DFT results

ThLuO3F [#166] by r2SCAN → net moment 0.0 μB per atom